{"formula": "monoclinic HfO2", "sg": "P21/c", "case": "C on O's site next to W on Hf's site, charge -1, spin 1/2, on the O site with 4 Hf at a mean 2.20 Å, about C1 symmetry, nucleus: Hf with 6 O at 2.06 to 2.24 Å and 1 C at 2.29 Å, 3.53 Å from the atom with the most spin", "xc": "PBEsol on HSE06 geometries", "local spin population from Voronoi analysis [electrons]": -0.004}
{"formula": "4H-SiC", "case": "magnesium–silicon complex (MgSi–SiC), 4H polytype, charge +3, spin 1/2, on the quasi-cubic site of C and the quasi-cubic site of Si, about Cs symmetry, nucleus: Si with 4 C at 1.88 to 1.93 Å, 2.93 Å from the atom with the most spin", "xc": "HSE", "local spin population from Voronoi analysis [electrons]": 0.015, "local s-channel spin population (PAW-sphere projection) [electrons]": 0.002, "p-projected spin magnetization within the atom's PAW sphere [electrons]": 0.004, "atomic d spin population ρd (PAW sphere) [electrons]": 0.003}